We ran G0W0@ωB97X-D3(BJ)//ωB97X-D3(BJ) on gaseous ZnEtF (name: ethylfluorozinc) and found that its ionisation energy of occupied level 1, counted from the highest, degenerate levels grouped is 10.6 eV.

We ran DFT (r2SCAN) on a Ga atom (with a share of the trapped electrons; neighbours O at 1.92, 1.95 and 1.96 Å; nearest metal Zn at 2.43 Å; 3.13 Å from the defect) at interstitial H (charge -1; as a hydroxyl; nearest metals Ga at 2.3 Å, Ga at 2.4 Å, Ga at 2.6 Å, Zn at 2.7 Å and Ga at 3.1 Å) in amorphous Ga-Zn oxide (Ga:Zn = 5:1) (remark: a learned potential made the glass; metals trap two of the electrons) and found that its defect-induced increase in the s-electron population of the atom's sphere is 0.19.

When gaseous MoO(Me-amd)2 (name: bis(N,N'-dimethylacetamidinato)oxomolybdenum) is calculated with binary-encounter-Bethe (BEB) theory on G0W0 levels//ωB97X-D3(BJ) (remark: not checked against measurements), the electron-impact TICS at 50 eV is 38.0 Å², the electron-impact TICS at 70 eV is 40.1 Å², the electron-impact TICS at 100 eV is 39.1 Å², the electron-impact TICS at 200 eV is 31.2 Å², the electron-impact TICS at 500 eV is 18.4 Å² and the electron-impact TICS at 1000 eV is 11.2 Å².

We ran RPBE at r²SCAN's lattice on N incorporated on the P sublattice adjacent to S incorporated on the P sublattice (N_P–S_P) in zincblende gallium phosphide (space group F-43m) (charge +1, Cs symmetry, local vibrational mode: the highest of 3) and found that its harmonic frequency calculated in the 64-atom host supercell with one k-point is 498 cm^-1.

We ran ωB97M-V/SMD//B3LYP-D4 on rupture of the silicon–carbon bond of the low-k organosilicate model compound Si(OH)3-CH3 by the OH⁻ anion in an aqueous medium (6 further explicit waters, etchant at 1 mol/L, associative path) (remark: this method missed its lab check) and found that its ΔG(separated reactants → reactant complex) at 25 °C is -12.5 kJ/mol, its activation free energy ΔG‡ from the isolated reactants to TS1 at 25 °C (H transfer with formation of the Si-O bond) is 53.3 kJ/mol, its free energy ΔG of the reaction intermediate referenced to infinitely separated reactants (adduct, 25 °C) is 32.6 kJ/mol, its G_rel(TS2) at 25 °C (Si–C bond rupture and H transfer, separated reactants = 0) is 125.1 kJ/mol and its Gibbs free energy change from the separated reactants to the product complex at 25 °C is -103.2 kJ/mol.

We ran HSE06 on r²SCAN geometries on an O atom (bonded to 4 In; 3.39 Å from the defect) at an O vacancy holding one H (charge +1; as H on metal; the missing O was bonded to 4 In; nearest metals In at 2.0 Å, In at 2.3 Å, In at 2.5 Å, In at 2.9 Å and Zn at 3.4 Å) in amorphous indium-zinc oxide (5:1 In:Zn) (remark: such values missed their lab check; a learned potential made the glass; the sign means little, as η is near 1) and found that its electric quadrupole coupling constant C_Q of the O-17 nucleus is 1.44 MHz.

We ran r²SCAN on r²SCAN+rVV10 geometries on an O atom (in C4H9O; bonded to C, and to Zr of the surface; accepting an H bond from O) of reacted tBuOH (split into C4H9O (on Zr) and H (on O)) on clean m-ZrO2(-111) (coverage 0.75 per nm²) (remark: other products may be lower) and found that its atoms-in-molecules (AIM) charge on O in the ground state is -1.23 e, its Bader charge on O in the core-hole state, including the charge of the hole is -0.73 e and its screening electrons gained by the adsorbate with the core hole (Bader count, which overstates charge transfer) is 0.29.

When AlH3(N(CH3)3) adsorbed on Mo(110) precovered with 2.9 (CH3)3CN per nm² (1.75 nm² cell) is calculated with r²SCAN+rVV10//rev-vdW-DF2 (remark: the same calculation in rev-vdW-DF2 missed its lab check on clean surfaces; it may split as it lands), the E_ads (negative if bound) is -3.08 eV.

We ran harmonic transition-state theory on optB88-vdW//rev-vdW-DF2 on the reaction Al(CH3CH(CH2)CH3)2* + ZrCpCl3* → Al(CH3CH(CH2)CH3)2Cl* + ZrCpCl2* on Al-terminated D023-ZrAl3(110) (remark: the same calculation in rev-vdW-DF2 missed its lab check on barriers; only an estimate, as no saddle converged) and found that its log10 of the forward reaction rate per site in s⁻¹ at unit coverages and 200 °C is 9.4, its log10 of the forward reaction rate per site in s⁻¹ at unit coverages and 300 °C is 9.9, its log10 of the forward reaction rate per site in s⁻¹ at unit coverages and 400 °C is 10.3 and its common logarithm of the rate constant of the back reaction in s⁻¹ per site, at 300 °C and unit coverages is 7.0.

When the decomposition of adsorbed TiF4 to adsorbed TiF3 and adsorbed F on silicon-terminated C54 TiSi2(111) with 5.9 preadsorbed iodine atoms per square nanometer (1.36 nm² cell) is calculated with RPBE//rev-vdW-DF2 (remark: the layer has a lower arrangement that the search missed; the surface itself rearranges; a lower path, on which other bonds change too, may exist; DFT didn't follow the whole path; the reactant is unbound in this method, so this means little), the activation barrier relative to the adsorbed reactant is 3.06 eV.

We ran r²SCAN on HSE06 geometries on La incorporated on the Al sublattice adjacent to Zr incorporated on the Al sublattice (La_Al–Zr_Al) in alpha-alumina (charge +2, spin 1/2, about C1 symmetry, nucleus: O with 4 Al at 1.88 to 2.24 Å and 1 O at 2.09 Å, with the most spin) (remark: in a test radical the isotropic part was over 25% off the all-electron value) and found that its Fermi contact hyperfine coupling a_iso of ¹⁷O is -76.8 MHz and its ¹⁷O dipolar hyperfine coupling T (A∥ = a_iso + 2T) is -75.7 MHz.

We ran a collision-limit estimate on ωB97M-V//PBE0-D3(BJ) on the gas-phase reaction HfCpCl3 → HfCl3 + Cp (remark: not checked against measurements) and found that its upper-bound log10 k(p→∞) at 200 °C, with k in s⁻¹ is -28.5, its upper-bound log10 k(p→∞) at 300 °C, with k in s⁻¹ is -20.1 and its upper-bound log10 k(p→∞) at 400 °C, with k in s⁻¹ is -14.3.

We ran PBEsol + SOC + Landauer transport on the N-decorated Σ7(321)/[-111] STGB in fcc-Ir (interstitial, 1.21 solute atoms per nm²) (remark: the same calculation in r2SCAN missed its lab check on pure metals' clean boundaries; may not be converged) and found that its change in specific resistance relative to the clean grain boundary is -0.020 fΩ m², its resistance–area product (RA) is 0.723 fΩ m², its mean electron reflectance is 58.0 % and its area-normalised Landauer conductance, G/A is 0.8026 ×10¹⁵ S/m².

When the reaction Si-O + HCl → Si-Cl + H-O of one molecule with one Si-O bond in x = 1.75 composition of a-SiOₓ modeled by Si40O70 (at one 1.65 Å bond picked for a low transition state, with the attacked Si bonded to 3 O and 1 Si, and the leaving O to 2 Si at an angle of 135° to the bond) is calculated with rev-vdW-DF2 on r²SCAN+rVV10 geometries (remark: barely checked against measurements; the glass is a bond-switching model; probably about 0.2 eV too low, to judge by coupled cluster on molecules), the ΔE‡ (relative to the separated gas molecule and glass) is 0.27 eV and the ETS − E(lowest state of the molecule beside the bond) is 0.50 eV.

We ran ωB97M-V/SMD//B3LYP-D4 with no outer waters on the aqueous conversion of [Nb(O2)3(H2O)2]⁻ (roughly dodecahedral, singlet, ligand bound by 6 O) to [Nb(HO2)(O2)2(OH)]⁻ (pentagonal pyramidal, singlet, ligand bound by 5 O, protonated at O) (balanced by liquid water; ligand, in any protonation state: peroxide) (remark: not checked against measurements) and found that its ΔG° at 25 °C is 11.6 kJ/mol.

We ran DFT (r2SCAN) on S-decorated O vacancy near the interface of amorphous Al2O3 on amorphous InGaZnO4 (0.7 Å into the amorphous InGaZnO4 from interface 2) (remark: one site in one model; a lower structure may be missing; the passivant doesn't stay bonded at the defect; includes a wider rearrangement of the stack; an unsure charge correction; its depth differs with its charge; not checked against measurements) and found that its passivation energy ΔE_pass relative to solid orthorhombic S8 (negative = exothermic), EF at midgap of amorphous InGaZnO4 is -2.81 eV and its H2S passivation energy with H2 as by-product, negative when exothermic, Fermi level mid-gap in amorphous InGaZnO4 is -2.53 eV.